Computed values

Co1 Ga4 Ru1 Sc3 [P-6] was studied in SevenNet-l3i5 (machine-learned potential), where its E_f equals -0.62 eV per atom.